Calculated properties

[LDA] tetragonal O₁₁Pb₉Ti (#75), under biaxial strain of -1.5% in the (001) plane: calculated band gap Eg = 1.56 eV